Relaxed structures from a DFT study of these cases:
- a regular Si-Si bond with added S near the interface of SiO2 on Si0.75Ge0.25(001) strained to Si
- a regular Si-Si bond near the interface of SiO2 on Si0.75Ge0.25(001) strained to Si

They can include metastable forms and reference structures, such as a clean host or a free molecule. Learned potentials proposed many of the starting structures, and made any amorphous part.

A periodic cell (Ge20H6O69SSi113, charge -1, net moment 1 μB), relaxed in r2SCAN:
209
Lattice="10.8886 0 0 0 10.8886 0 0.5327 0.1803 30.2467" pbc="T T T"
O 2.799 8.189 0.126
O 8.329 2.696 0.225
Si 1.645 7.098 0.589
Si 3.915 9.309 0.622
Si 1.263 1.289 0.727
Si 4.383 4.101 0.662
Si 7.436 7.365 0.734
Si 9.119 9.085 0.714
Si 7.245 1.57 0.768
Si 9.439 3.765 0.827
Si 2.787 5.405 1.834
Si 8.305 5.506 1.931
Si 0.066 8.188 1.94
Si 5.56 8.188 1.912
Si 2.807 0.022 1.952
Si 5.67 2.753 2.053
Si 8.275 10.825 2.067
Si 10.924 2.613 2.181
Si 4.182 6.765 3.226
Si 4.196 1.381 3.303
Si 1.489 4.062 3.31
Si 9.676 6.783 3.342
Si 1.45 9.529 3.309
Si 6.995 4.134 3.371
Si 6.834 9.525 3.377
Si 9.593 1.256 3.487
Si 2.843 8.145 4.607
Si 2.855 2.732 4.673
Si 8.287 2.726 4.737
Ge 0.102 5.383 4.733
Ge 5.504 5.417 4.69
Si 8.265 8.149 4.658
Ge 0.099 10.788 4.796
Ge 5.478 10.872 4.755
Ge 1.497 1.36 6.104
Ge 6.909 1.375 6.132
Si 4.17 4.048 6.104
Si 9.629 4.014 6.143
Ge 1.509 6.811 6.088
Ge 6.91 6.797 6.098
Si 9.582 9.432 6.123
Si 4.12 9.457 6.098
Si 5.511 2.72 7.488
Si 10.975 2.67 7.502
Si 2.839 5.402 7.473
Si 8.25 5.367 7.467
Si 5.495 8.135 7.47
Si 10.953 8.115 7.471
Si 2.805 10.819 7.476
Si 8.269 10.822 7.47
Si 4.151 1.337 8.79
Si 9.604 1.295 8.848
Si 1.484 4.022 8.806
Si 9.587 6.748 8.798
Si 1.426 9.468 8.828
Si 6.899 9.46 8.801
Si 6.912 4.015 8.859
Si 4.149 6.783 8.859
Ge 10.936 5.342 10.144
Ge 5.509 10.838 10.133
Si 8.253 2.63 10.221
Si 2.838 2.687 10.175
Ge 5.518 5.38 10.23
Si 2.767 8.141 10.208
Si 8.245 8.096 10.159
Ge 10.947 10.797 10.26
Si 4.135 9.531 11.53
Ge 1.504 1.343 11.612
Ge 6.862 1.261 11.638
Si 4.161 3.988 11.613
Si 9.631 3.967 11.566
Ge 1.383 6.731 11.585
Ge 6.925 6.768 11.645
Si 9.545 9.387 11.602
Si 2.78 5.349 12.918
Si 8.3 5.274 12.946
Si 5.454 8.205 12.881
Si 5.487 2.643 13.024
Si 11.002 2.695 12.977
Si 10.825 8.01 12.997
Si 8.172 10.673 12.989
Si 2.905 10.887 12.994
Si 1.468 9.416 14.095
Si 9.548 1.269 14.151
Si 4.105 6.811 14.152
Si 6.918 3.963 14.316
Si 1.498 4.047 14.378
Si 6.779 9.363 14.432
Si 4.183 1.381 14.524
Si 9.477 6.617 14.455
Si 10.959 10.758 15.307
Ge 5.772 5.729 15.445
Si 8.35 2.59 15.647
Si 7.503 7.394 15.605
Si 2.752 8.139 15.563
Ge 11.027 5.389 15.833
Si 3.058 3.031 15.886
Ge 5.589 10.879 15.912
S 9.935 9.11 16.167
O 0.908 0.689 16.422
Si 10.045 3.545 16.963
Si 4.255 4.786 17.004
Si 3.925 9.537 16.998
Si 1.735 6.681 17.088
Si 7.269 1.227 17.211
O 2.305 2.565 17.317
Si 0.802 1.937 17.446
O 3.019 5.74 17.544
H 2.969 10.429 17.712
O 8.326 0.188 17.967
Ge 7.324 7.792 17.968
Si 8.876 9.541 17.95
H 9.541 3.899 18.308
O 5.047 4.275 18.337
O 6.76 2.264 18.374
O 1.12 7.389 18.445
Si 5.259 8.661 18.665
O 0.484 1.254 18.877
Si 6.322 3.644 19.097
O 10.005 9.163 19.08
O 7.545 4.726 19.197
O 9.77 6.463 19.401
Si 10.778 7.75 19.433
O 5.625 10.067 19.456
Si 8.151 6.208 19.559
O 4.699 7.623 19.815
Si 11.035 1.25 20.445
O 5.848 3.27 20.589
O 9.436 1.139 20.751
O 0.435 8.116 20.921
O 0.695 2.65 21.012
Si 5.634 10.485 21.014
O 0.84 10.822 21.119
O 4.754 0.919 21.227
O 7.917 6.434 21.158
O 3.293 3.067 21.257
Si 4.586 7.734 21.429
O 7.161 10.762 21.439
Si 4.771 2.505 21.515
O 1.617 5.033 21.707
O 3.078 7.339 21.838
Si 11.098 9.481 21.789
Si 8.667 0.221 21.853
Si 1.827 3.413 21.861
O 4.98 9.254 21.856
O 9.504 9.731 22.009
O 5.569 6.702 22.183
Si 7.069 6.212 22.515
Si 2.365 6.129 22.634
O 5.253 2.731 23.041
O 7.099 4.655 22.978
O 8.645 1.019 23.25
O 0.897 9.249 23.23
O 1.624 2.876 23.366
O 3.525 5.296 23.402
O 7.63 7.112 23.735
O 1.381 6.719 23.761
Si 6.273 3.622 23.92
H 2.091 3.287 24.101
Si 0.694 8.069 24.317
O 10.029 7.745 24.498
Si 8.081 1.241 24.739
O 7.222 2.615 24.751
Si 3.953 5.174 24.946
O 5.414 4.495 24.978
Si 8.594 7.285 25.021
O 7.184 10.833 25.161
O 2.805 4.206 25.569
O 4.003 6.629 25.627
O 9.351 1.439 25.717
O 1.315 8.519 25.719
O 8.699 5.854 25.786
O 8.045 8.451 26.007
O 5.498 8.82 25.953
H 2.777 10.572 26.017
Si 6.912 9.596 26.187
O 0.764 2.707 26.361
Si 4.578 7.701 26.701
Si 2.16 9.452 26.737
Si 2.031 3.582 26.849
Si 10.167 2.245 26.853
O 9.358 3.615 27.185
Si 8.953 5.188 27.243
O 3.328 8.491 27.358
O 3.081 2.622 27.601
O 5.234 4.177 27.674
O 6.918 10.232 27.672
O 1.603 4.815 27.784
O 5.435 6.851 27.787
O 10.154 6.037 27.946
O 1.167 10.036 27.866
O 5.341 1.469 27.967
O 10.351 1.205 28.084
O 7.584 5.308 28.079
Si 4.534 2.833 28.274
Si 6.007 5.443 28.361
Si 6.124 0.266 28.737
Si 0.566 5.541 28.788
Si 11.004 10.799 28.831
O 9.895 9.746 29.374
O 1.372 6.748 29.489
H 7.678 7.311 29.546
O 5.074 10.214 29.529
O 7.191 0.976 29.7
O 10.924 4.444 29.836
H 2.309 2.374 29.943
O 4.391 3.115 29.858
O 5.747 5.359 29.96
O 0.855 0.382 30.177

A periodic cell (Ge20H6O69SSi113), relaxed in r2SCAN:
209
Lattice="10.8886 0 0 0 10.8886 0 0.5327 0.1803 30.2467" pbc="T T T"
O 2.792 8.179 0.134
O 8.321 2.688 0.229
Si 4.376 4.094 0.644
Si 1.635 7.085 0.576
Si 3.91 9.304 0.607
Si 1.247 1.277 0.711
Si 7.423 7.355 0.713
Si 9.111 9.079 0.7
Si 7.234 1.559 0.753
Si 9.435 3.762 0.811
Si 2.78 5.397 1.826
Si 2.799 0.019 1.941
Si 8.295 5.503 1.919
Si 0.061 8.18 1.929
Si 5.556 8.18 1.902
Si 5.661 2.745 2.041
Si 8.268 10.82 2.058
Si 10.92 2.61 2.171
Si 4.179 6.753 3.217
Si 4.19 1.372 3.295
Si 1.479 4.061 3.306
Si 9.669 6.775 3.333
Si 1.442 9.525 3.298
Si 6.984 4.127 3.358
Si 6.825 9.521 3.369
Si 9.593 1.247 3.476
Si 2.838 8.14 4.605
Si 2.849 2.726 4.674
Si 8.285 2.719 4.733
Ge 0.101 5.386 4.731
Ge 5.504 5.413 4.686
Si 8.259 8.143 4.664
Ge 0.098 10.785 4.79
Ge 5.477 10.872 4.751
Ge 1.49 1.353 6.1
Ge 6.905 1.371 6.126
Si 4.169 4.047 6.1
Si 9.628 4.015 6.136
Ge 1.503 6.809 6.084
Ge 6.903 6.789 6.095
Si 9.583 9.434 6.121
Si 4.119 9.457 6.093
Si 5.517 2.72 7.489
Si 10.978 2.67 7.503
Si 2.839 5.408 7.474
Si 8.251 5.371 7.469
Si 5.498 8.135 7.472
Si 10.96 8.118 7.475
Si 2.804 10.824 7.479
Si 8.27 10.829 7.473
Si 4.155 1.336 8.793
Si 1.483 4.026 8.808
Si 9.594 6.747 8.801
Si 1.426 9.474 8.836
Si 6.899 9.465 8.803
Si 9.609 1.295 8.856
Si 6.911 4.019 8.865
Si 4.153 6.781 8.864
Ge 5.516 10.845 10.14
Si 8.256 2.634 10.232
Si 2.842 2.692 10.181
Ge 10.945 5.349 10.153
Ge 5.526 5.388 10.24
Si 2.772 8.145 10.219
Si 8.25 8.101 10.165
Ge 10.955 10.805 10.272
Si 4.144 9.537 11.536
Ge 1.51 1.349 11.62
Ge 6.864 1.265 11.645
Si 4.167 3.996 11.618
Si 9.638 3.976 11.572
Ge 1.387 6.735 11.594
Ge 6.931 6.773 11.65
Si 9.551 9.394 11.609
Si 2.788 5.359 12.93
Si 5.467 8.212 12.893
Si 5.496 2.652 13.035
Si 11.012 2.704 12.987
Si 8.308 5.288 12.959
Si 10.834 8.017 13.008
Si 8.178 10.684 13
Si 2.913 10.896 13.004
Si 1.475 9.424 14.103
Si 9.555 1.279 14.16
Si 4.115 6.82 14.163
Si 6.927 3.974 14.328
Si 1.505 4.057 14.39
Si 6.787 9.372 14.445
Si 4.193 1.387 14.536
Si 9.488 6.625 14.473
Si 10.967 10.767 15.316
Ge 5.783 5.739 15.457
Si 7.513 7.404 15.622
Si 2.76 8.147 15.571
Si 8.359 2.599 15.658
Ge 11.036 5.396 15.849
Si 3.067 3.038 15.9
Ge 5.597 10.887 15.923
S 9.943 9.12 16.17
O 0.926 0.706 16.414
Si 10.056 3.55 16.977
Si 4.265 4.793 17.018
Si 3.931 9.547 17.005
Si 1.745 6.691 17.1
Si 7.277 1.235 17.221
O 2.314 2.574 17.326
Si 0.813 1.938 17.457
O 3.029 5.749 17.548
H 2.971 10.441 17.709
O 8.334 0.194 17.966
Ge 7.331 7.798 17.983
Si 8.884 9.547 17.961
H 9.548 3.908 18.319
O 5.059 4.284 18.344
O 6.765 2.271 18.377
O 1.128 7.399 18.451
Si 5.261 8.668 18.673
O 0.492 1.24 18.876
Si 6.331 3.65 19.11
O 10.015 9.168 19.082
O 7.557 4.729 19.2
O 9.78 6.468 19.404
Si 10.788 7.757 19.445
O 5.629 10.073 19.455
Si 8.164 6.208 19.57
O 4.691 7.628 19.811
Si 11.042 1.251 20.448
O 5.854 3.272 20.596
O 9.443 1.14 20.748
O 0.443 8.124 20.93
O 0.7 2.66 20.992
Si 5.64 10.488 21.018
O 0.848 10.828 21.13
O 4.759 0.92 21.228
O 7.928 6.435 21.165
O 3.296 3.069 21.252
Si 4.586 7.735 21.429
O 7.168 10.762 21.432
Si 4.772 2.506 21.52
O 1.621 5.04 21.696
Si 1.828 3.42 21.85
O 3.078 7.347 21.842
Si 11.106 9.488 21.802
Si 8.672 0.225 21.852
O 4.99 9.253 21.855
O 9.511 9.737 22.015
O 5.569 6.693 22.166
Si 7.066 6.208 22.515
Si 2.366 6.131 22.631
O 5.25 2.731 23.046
O 7.099 4.652 22.977
O 8.642 1.028 23.246
O 0.901 9.25 23.243
O 1.615 2.88 23.353
O 3.526 5.294 23.395
O 7.614 7.111 23.738
O 1.384 6.715 23.763
Si 6.272 3.621 23.922
H 2.093 3.279 24.087
Si 0.689 8.06 24.319
O 10.022 7.733 24.483
Si 8.074 1.239 24.734
O 7.218 2.615 24.758
Si 3.951 5.17 24.939
O 5.415 4.498 24.979
Si 8.589 7.28 25.015
O 7.178 10.828 25.15
O 2.805 4.197 25.561
O 3.992 6.624 25.626
O 9.341 1.426 25.721
O 1.291 8.503 25.734
O 8.693 5.849 25.782
O 5.494 8.813 25.944
O 8.046 8.447 26.004
H 2.753 10.564 26.006
Si 6.908 9.589 26.173
O 0.756 2.7 26.352
Si 4.571 7.698 26.691
Si 2.15 9.442 26.733
Si 10.16 2.238 26.846
Si 2.023 3.575 26.833
O 9.355 3.609 27.187
Si 8.943 5.18 27.235
O 3.325 8.491 27.354
O 3.067 2.615 27.599
O 5.221 4.171 27.672
O 6.912 10.225 27.662
O 1.595 4.809 27.77
O 5.426 6.848 27.784
O 1.169 10.028 27.878
O 5.331 1.464 27.963
O 10.139 6.031 27.951
O 10.349 1.203 28.085
O 7.575 5.299 28.077
Si 4.52 2.826 28.263
Si 5.997 5.438 28.348
Si 6.117 0.258 28.719
Si 0.559 5.532 28.772
Si 10.995 10.792 28.823
O 9.882 9.737 29.366
O 1.363 6.738 29.482
H 7.669 7.307 29.525
O 5.07 10.207 29.521
O 7.184 0.962 29.693
O 10.927 4.435 29.831
H 2.294 2.353 29.921
O 4.377 3.106 29.853
O 5.738 5.355 29.952
O 0.826 0.367 30.189

A periodic cell (Ge20H6O69SSi113, charge +1, net moment 1 μB), relaxed in r2SCAN:
209
Lattice="10.8886 0 0 0 10.8886 0 0.5327 0.1803 30.2467" pbc="T T T"
O 2.798 8.183 0.138
O 8.332 2.689 0.234
Si 4.384 4.096 0.628
Si 1.639 7.088 0.561
Si 3.918 9.308 0.595
Si 1.251 1.274 0.692
Si 7.242 1.56 0.743
Si 7.427 7.354 0.701
Si 9.115 9.081 0.684
Si 9.447 3.766 0.801
Si 2.79 5.4 1.823
Si 2.804 0.022 1.935
Si 8.3 5.505 1.916
Si 0.064 8.185 1.924
Si 5.564 8.181 1.897
Si 5.665 2.747 2.037
Si 8.279 10.82 2.057
Si 0.048 2.614 2.164
Si 4.185 6.759 3.206
Si 4.196 1.374 3.285
Si 1.489 4.065 3.298
Si 6.989 4.129 3.348
Si 9.675 6.778 3.325
Si 1.448 9.529 3.286
Si 6.833 9.523 3.36
Si 9.604 1.255 3.462
Si 2.844 8.144 4.608
Si 2.855 2.728 4.676
Si 8.291 2.724 4.734
Ge 0.109 5.39 4.729
Ge 5.511 5.421 4.685
Si 8.266 8.146 4.667
Ge 5.484 10.876 4.749
Ge 0.105 10.788 4.789
Ge 1.495 1.355 6.095
Ge 6.912 1.372 6.121
Si 9.637 4.02 6.13
Si 4.178 4.051 6.093
Ge 1.51 6.81 6.079
Ge 6.909 6.791 6.091
Si 9.591 9.438 6.116
Si 4.128 9.462 6.087
Si 5.525 2.725 7.494
Si 10.985 2.674 7.509
Si 2.847 5.411 7.479
Si 8.259 5.374 7.475
Si 5.504 8.139 7.478
Si 10.969 8.122 7.481
Si 2.812 10.827 7.485
Si 8.277 10.833 7.48
Si 4.163 1.342 8.792
Si 1.492 4.029 8.808
Si 9.602 6.752 8.8
Si 1.435 9.478 8.837
Si 6.906 9.467 8.803
Si 9.617 1.299 8.857
Si 6.919 4.022 8.866
Si 4.16 6.784 8.864
Ge 5.523 10.849 10.149
Si 8.264 2.637 10.244
Si 2.851 2.696 10.191
Ge 5.534 5.392 10.25
Ge 10.953 5.354 10.161
Si 2.779 8.147 10.231
Si 8.256 8.103 10.174
Ge 10.963 10.809 10.283
Si 4.152 9.54 11.541
Ge 1.518 1.352 11.625
Si 4.176 4 11.623
Si 9.646 3.982 11.576
Ge 1.395 6.739 11.6
Si 9.557 9.397 11.612
Ge 6.871 1.269 11.651
Ge 6.939 6.776 11.656
Si 2.795 5.362 12.942
Si 5.475 8.216 12.906
Si 5.505 2.656 13.048
Si 11.021 2.709 12.998
Si 8.318 5.292 12.973
Si 10.839 8.02 13.02
Si 8.185 10.686 13.01
Si 2.921 10.899 13.016
Si 1.485 9.423 14.109
Si 9.562 1.284 14.163
Si 4.123 6.823 14.172
Si 6.938 3.976 14.338
Si 1.513 4.06 14.401
Si 4.201 1.389 14.545
Si 9.497 6.63 14.487
Si 6.797 9.376 14.456
Si 10.974 10.769 15.321
Ge 5.79 5.742 15.467
Si 7.521 7.408 15.637
Si 2.768 8.151 15.582
Si 8.371 2.602 15.67
Si 3.078 3.043 15.913
Ge 11.045 5.397 15.863
Ge 5.605 10.89 15.934
S 9.947 9.128 16.174
O 0.939 0.722 16.399
Si 10.066 3.55 16.991
Si 4.275 4.797 17.035
Si 3.937 9.552 17.012
Si 1.753 6.697 17.113
Si 7.286 1.238 17.233
O 2.324 2.577 17.334
Si 0.825 1.936 17.466
O 3.038 5.754 17.552
H 2.972 10.45 17.704
O 8.344 0.199 17.971
Ge 7.338 7.803 17.996
Si 8.891 9.551 17.975
H 9.554 3.91 18.329
O 6.77 2.279 18.377
O 5.07 4.291 18.356
O 1.137 7.408 18.456
Si 5.265 8.672 18.683
O 0.499 1.221 18.872
Si 6.343 3.654 19.121
O 10.026 9.172 19.087
O 7.571 4.732 19.197
O 9.791 6.472 19.401
Si 10.797 7.761 19.456
O 5.626 10.083 19.454
Si 8.177 6.208 19.578
O 4.699 7.628 19.812
Si 11.059 1.246 20.449
O 5.874 3.274 20.606
O 9.459 1.139 20.749
O 0.451 8.125 20.939
O 0.723 2.659 20.974
Si 5.652 10.49 21.021
O 0.866 10.826 21.134
O 4.779 0.925 21.241
O 3.315 3.076 21.25
O 7.94 6.436 21.168
Si 4.595 7.736 21.433
O 7.188 10.749 21.414
Si 4.788 2.511 21.53
O 1.633 5.04 21.693
Si 1.843 3.42 21.843
O 3.087 7.348 21.842
Si 11.122 9.491 21.813
Si 8.684 0.227 21.853
O 5.002 9.253 21.854
O 9.528 9.744 22.028
O 5.58 6.693 22.166
Si 7.077 6.212 22.52
Si 2.375 6.131 22.63
O 7.115 4.658 22.986
O 5.261 2.741 23.056
O 8.633 1.039 23.24
O 1.625 2.873 23.342
O 0.918 9.249 23.253
O 3.538 5.296 23.393
O 7.626 7.123 23.735
O 1.395 6.712 23.766
Si 6.285 3.63 23.931
H 2.106 3.269 24.077
Si 0.704 8.057 24.324
O 10.037 7.731 24.494
Si 8.078 1.245 24.732
O 7.226 2.623 24.772
Si 3.961 5.175 24.937
O 5.428 4.511 24.986
Si 8.599 7.284 25.013
O 7.184 10.833 25.152
O 2.818 4.197 25.559
O 3.994 6.627 25.631
O 9.35 1.425 25.716
O 1.307 8.498 25.742
O 8.692 5.85 25.78
O 5.504 8.814 25.942
O 8.057 8.45 26.006
H 2.761 10.57 26.007
Si 6.918 9.59 26.167
O 0.764 2.701 26.348
Si 4.58 7.702 26.689
Si 2.163 9.444 26.733
Si 10.168 2.24 26.837
Si 2.033 3.574 26.824
O 9.364 3.609 27.189
Si 8.948 5.179 27.228
O 3.341 8.5 27.362
O 3.072 2.613 27.598
O 5.229 4.174 27.673
O 6.922 10.221 27.662
O 1.607 4.806 27.77
O 5.436 6.853 27.785
O 10.144 6.032 27.946
O 1.183 10.027 27.884
O 5.343 1.468 27.961
O 10.357 1.207 28.083
O 7.586 5.299 28.083
Si 4.527 2.828 28.255
Si 6.007 5.442 28.34
Si 6.127 0.26 28.708
Si 0.567 5.535 28.758
Si 11.001 10.794 28.812
O 9.884 9.738 29.357
O 1.369 6.742 29.475
H 7.672 7.303 29.515
O 5.078 10.214 29.519
O 7.192 0.959 29.692
O 4.38 3.105 29.85
O 10.939 4.446 29.832
H 2.298 2.342 29.897
O 5.747 5.359 29.95
O 0.817 0.363 30.195

A periodic cell (Ge20H6O69SSi113, charge +2), relaxed in r2SCAN:
209
Lattice="10.8886 0 0 0 10.8886 0 0.5327 0.1803 30.2467" pbc="T T T"
O 2.795 8.183 0.139
O 8.334 2.687 0.234
Si 1.636 7.087 0.545
Si 4.383 4.095 0.61
Si 3.917 9.309 0.581
Si 1.247 1.269 0.674
Si 7.241 1.559 0.727
Si 7.423 7.349 0.685
Si 9.111 9.08 0.665
Si 9.451 3.765 0.787
Si 2.79 5.4 1.818
Si 2.801 0.023 1.928
Si 8.297 5.504 1.909
Si 0.059 8.186 1.918
Si 5.564 8.179 1.889
Si 5.662 2.745 2.03
Si 8.28 10.818 2.052
Si 0.054 2.613 2.156
Si 4.183 6.76 3.194
Si 4.194 1.373 3.275
Si 1.489 4.065 3.289
Si 6.986 4.128 3.334
Si 9.673 6.778 3.315
Si 1.447 9.529 3.272
Si 6.833 9.521 3.35
Si 9.604 1.258 3.447
Si 2.843 8.144 4.607
Si 2.854 2.726 4.675
Si 8.289 2.724 4.732
Ge 0.109 5.391 4.725
Ge 5.51 5.423 4.682
Si 8.265 8.144 4.667
Ge 5.484 10.877 4.745
Ge 0.103 10.787 4.785
Ge 1.493 1.352 6.088
Ge 6.911 1.37 6.113
Si 9.638 4.02 6.123
Si 4.179 4.051 6.084
Ge 1.509 6.808 6.073
Ge 6.908 6.789 6.086
Si 9.591 9.439 6.11
Si 4.129 9.463 6.08
Si 5.526 2.726 7.495
Si 10.983 2.673 7.512
Si 2.847 5.41 7.481
Si 8.26 5.374 7.479
Si 5.502 8.139 7.48
Si 10.971 8.122 7.484
Si 2.813 10.826 7.489
Si 8.276 10.832 7.483
Si 4.162 1.343 8.789
Si 1.493 4.027 8.805
Si 9.601 6.753 8.798
Si 1.436 9.477 8.837
Si 6.906 9.464 8.801
Si 9.616 1.298 8.855
Si 6.92 4.021 8.863
Si 4.16 6.784 8.862
Si 2.852 2.696 10.199
Ge 10.955 5.356 10.167
Si 2.78 8.145 10.241
Si 8.255 8.102 10.181
Ge 5.522 10.848 10.157
Si 8.264 2.637 10.253
Ge 5.535 5.392 10.257
Ge 10.963 10.809 10.292
Si 4.152 9.539 11.545
Ge 1.519 1.351 11.627
Si 4.177 4.001 11.627
Si 9.647 3.984 11.579
Ge 1.395 6.738 11.605
Si 9.557 9.396 11.615
Ge 6.87 1.27 11.654
Ge 6.939 6.775 11.661
Si 5.476 8.217 12.921
Si 11.023 2.71 13.009
Si 8.321 5.292 12.986
Si 2.796 5.362 12.956
Si 10.838 8.02 13.032
Si 8.185 10.684 13.02
Si 2.919 10.9 13.029
Si 5.505 2.657 13.061
Si 1.488 9.418 14.115
Si 9.56 1.287 14.164
Si 4.122 6.823 14.182
Si 6.941 3.975 14.348
Si 1.512 4.06 14.411
Si 9.499 6.632 14.499
Si 6.799 9.378 14.466
Si 4.201 1.388 14.553
Si 10.972 10.768 15.326
Ge 5.792 5.742 15.478
Si 2.769 8.153 15.594
Si 8.378 2.6 15.683
Si 7.523 7.411 15.653
Si 3.081 3.044 15.93
Ge 11.046 5.396 15.88
Ge 5.604 10.891 15.946
S 9.94 9.136 16.178
O 0.943 0.735 16.385
Si 10.07 3.549 17.008
Si 3.936 9.556 17.023
Si 4.278 4.799 17.053
Si 1.754 6.7 17.129
Si 7.285 1.24 17.245
O 2.327 2.575 17.343
Si 0.828 1.931 17.477
O 3.04 5.758 17.559
H 2.966 10.456 17.703
O 8.343 0.201 17.979
Ge 7.339 7.804 18.01
Si 8.889 9.554 17.992
H 9.552 3.91 18.342
O 6.767 2.286 18.377
O 5.075 4.299 18.37
O 1.139 7.417 18.463
Si 5.264 8.677 18.695
O 0.499 1.197 18.868
Si 6.349 3.658 19.135
O 10.029 9.175 19.092
O 7.578 4.733 19.198
O 9.795 6.475 19.401
Si 10.8 7.765 19.47
O 5.625 10.088 19.457
Si 8.184 6.206 19.589
O 4.696 7.629 19.814
Si 11.066 1.242 20.452
O 5.885 3.273 20.617
O 9.467 1.139 20.749
O 0.736 2.662 20.948
O 0.453 8.129 20.949
Si 5.658 10.491 21.029
O 0.876 10.827 21.141
O 4.788 0.927 21.25
O 3.323 3.078 21.244
O 7.945 6.439 21.174
Si 4.595 7.736 21.439
O 7.199 10.743 21.407
Si 4.792 2.512 21.539
O 1.637 5.043 21.682
Si 1.848 3.423 21.83
O 3.086 7.353 21.845
Si 11.13 9.495 21.827
Si 8.689 0.23 21.856
O 5.009 9.252 21.856
O 9.537 9.751 22.041
O 5.581 6.688 22.16
Si 7.076 6.212 22.524
Si 2.375 6.131 22.627
O 7.118 4.658 22.989
O 5.259 2.745 23.065
O 8.626 1.051 23.237
O 1.62 2.871 23.326
O 0.927 9.248 23.264
O 3.539 5.295 23.388
O 7.619 7.127 23.737
O 1.393 6.705 23.765
Si 6.287 3.635 23.936
H 2.105 3.259 24.062
Si 0.704 8.049 24.327
O 10.036 7.728 24.489
Si 8.073 1.248 24.731
O 7.225 2.627 24.782
Si 3.96 5.177 24.931
O 5.431 4.522 24.989
Si 8.598 7.285 25.01
O 7.18 10.833 25.145
O 2.822 4.191 25.552
O 3.984 6.626 25.632
O 9.344 1.418 25.719
O 8.688 5.849 25.777
O 1.301 8.481 25.752
O 5.504 8.812 25.933
O 8.059 8.45 26.006
H 2.748 10.565 25.992
Si 6.918 9.588 26.155
O 0.76 2.699 26.337
Si 4.577 7.703 26.681
Si 2.161 9.439 26.725
Si 10.166 2.24 26.829
Si 2.029 3.572 26.81
O 9.366 3.61 27.191
Si 8.944 5.178 27.221
O 3.345 8.506 27.362
O 3.063 2.612 27.597
O 5.22 4.175 27.671
O 6.919 10.219 27.654
O 1.601 4.805 27.757
O 5.434 6.856 27.782
O 10.134 6.034 27.949
O 1.189 10.026 27.887
O 5.34 1.471 27.956
O 10.362 1.213 28.084
O 7.583 5.294 28.082
Si 4.519 2.828 28.244
Si 6.004 5.444 28.328
Si 6.125 0.26 28.692
Si 0.564 5.535 28.741
Si 11.001 10.794 28.8
O 9.88 9.738 29.346
O 1.368 6.741 29.465
H 7.666 7.297 29.501
O 5.077 10.218 29.514
O 7.19 0.955 29.686
O 4.373 3.102 29.845
O 10.946 4.45 29.83
H 2.293 2.333 29.876
O 5.745 5.361 29.944
O 0.807 0.354 30.197
